* orthorhombic CsCuO₂ (No. 63): hybrid DFT (HSE06) calculated direct gap Eg,dir 3.265 eV